Computed values

compound  space group  case  theory  remark  result
gaseous RuF(CO)2  -  name: dicarbonylfluororuthenium  binary-encounter-Bethe (BEB) theory on G0W0 levels//ωB97X-D3(BJ)  not checked against measurements  k<sub>ion</sub> (Maxwellian electrons, k<sub>BT</sub> = 2 eV) 2.5e-16 m³/s; k<sub>ion</sub> (Maxwellian electrons, k<sub>BT</sub> = 3 eV) 2e-15 m³/s; k<sub>ion</sub> (Maxwellian electrons, k<sub>BT</sub> = 5 eV) 1.4e-14 m³/s; k<sub>ion</sub> (Maxwellian electrons, k<sub>BT</sub> = 10 eV) 7.5e-14 m³/s
gas-phase reaction of Ru(dmbd)(CO)<sub>2</sub> with PH<sub>3</sub> yielding RuH(dmbd)(PH<sub>2</sub>)(CO)<sub>2</sub> via oxidative addition  -  dmbd: 2,3-dimethylbutadiene  r²SCAN-D4//ωB97X-D3(BJ)  the same calculation in ωB97M-V missed its lab check on activation energies; a lower saddle may exist  singlet TS enthalpy at 298 K with respect to the isolated reactants (step 2 of 2) -47.3 kJ/mol
bixbyite indium(III) oxide  Ia-3, #206  vacancy–hafnium complex (V<sub>O</sub>–Hf<sub>In</sub>), on the In site with 6 O neighbours at a mean 2.19 Å, net spin 0 μB at charge +3 and 1 μB at charge +2  DFT (r2SCAN)  the pair isn't bound at some charges; such values missed their lab check  reorganization energy in charge state +3, from the optimized geometry of charge state +2 0.55 eV; S<sub>HR</sub> in charge state +3, from the geometry of charge state +2 19; effective phonon frequency ħΩ for charge state +3 in the +3/+2 configuration coordinate diagram 21 meV; effective phonon frequency ħΩ for charge state +2 in the +3/+2 configuration coordinate diagram 13 meV
titanium disilicide (TiSi<sub>2</sub>)  Cmcm, #63  Cl trapped at a vacancy of Ti, Cl next to 8 Si, including the vacancy's formation, Cl taken from HCl with release of H2, removed Ti referred to the pure element  r²SCAN+rVV10 on rescaled r²SCAN geometries  not checked against measurements  solution energy without ZPE correction 6.85 eV; energy of solution corrected for zero-point vibrations using r2SCAN frequencies 6.84 eV
fourth intermediate in the aqueous cleavage of the Si-N bond of Si(NHSiH3)(NH2)2-NH2 (a cluster model of silicon nitride) by two HF  -  3 further explicit waters, etchant at 1 mol/L, its parts already together, associative path; at this point: adduct  B3LYP-D4/C-PCM  -  Si–N(leaving group) distance 1.806 Å
Si<sub>3</sub>H<sub>8</sub>* → SiH<sub>3</sub>SiHSiH<sub>3</sub>* + H* on Co/Si-terminated CoSi(100) with 1.9 EtCp/nm² preadsorbed  -  1.56 nm² cell  rev-vdW-DF2  not checked against measurements; it may split as it lands  reaction energy E<sub>rxn</sub>, non-interacting separate adsorbates -0.41 eV
interface model of orthorhombic Hf<sub>0.5</sub>Zr<sub>0.5</sub>O<sub>2</sub>(100) on a-SiO<sub>2</sub>  -  added F atom (bonded to 1 Hf at 2.12 Å and 1 Zr at 2.13 Å with an angle of 123°; 0.7 Å into the orthorhombic Hf0.5Zr0.5O2 from the interface) at an O vacancy with added F (charge 0; spin moment 1 μB; 0.7 Å into the orthorhombic Hf0.5Zr0.5O2 from the interface) in a stack  r²SCAN ΔSCF on HSE06 geometries  atoms' shifts narrowly missed their lab check; one small model of the interface; the alloy is an ordered stand-in; the mean of any spin-split line  core-level F 1s binding energy (from the valence band maximum of orthorhombic Hf0.5Zr0.5O2, calibrated to one measured line) 683.01 eV
otherwise adsorbate-free InN(10-10) surface  -  reaction H* + H* → H2(g) (recombinative desorption) at two bonded surface atoms (In-H and N-H), 1.61 nm² cell  r²SCAN+rVV10  -  net Bader charge of the reacting In atom at the saddle point 1.53 e; net Bader charge of the reacting N atom at the saddle point -1.47 e
uncharged 180° domain wall in an SnS-type monolayer of Pb2STe (Pb and S above, Pb and Te below)  -  started on a row with a lower metal, two walls per 10 cells  r²SCAN+rVV10  not checked against measurements; the wall may be at a saddle, and functionals differ widely  DW energy E<sub>DW</sub> (negative if the striped state is preferred) 19.80 meV/Å; wall width from the steepest gradient between rows 4.9 Å; max. polar off-centering between DWs divided by the monodomain value 0.99
aluminum arsenide (AlAs)  F-43m, #216  under a constant hydrostatic tension of 2 GPa, in shear on (111) along [11-2], other stresses relaxed, stress and strain counted from the hydrostatic state  DFT (r2SCAN)  on a coarse k-mesh that may miss the band edges  energy gap E<sub>g</sub> at the strain of maximum r2SCAN stress 0.00 eV
germanium telluride (GeTe)  R3m, #160  polar rhombohedral structure, in shear on (11-20) along [-1101], other stresses relaxed  DFT (r2SCAN)  the structure may change to another form before the highest stress  interatomic distance of the most elongated Ge-Te neighbor pair at 12.2% applied shear strain 3.842 Å; interatomic distance of the most elongated Ge-Te neighbor pair at 14% applied shear strain 3.951 Å
reaction Ni(tmeda)Cl* + Al(CH3)3Cl* → Ni(tmeda)(CH3)Cl* + Al(CH3)2Cl* on Ni(111)  -  tmeda: tetramethylethylenediamine  r²SCAN+rVV10//rev-vdW-DF2  this method puts whole depositions too far uphill; a bond is so stretched that an adsorbate may be little more than its pieces; a pose with a barely broken bond is lower  reaction energy E<sub>rxn</sub>, non-interacting separate adsorbates 0.71 eV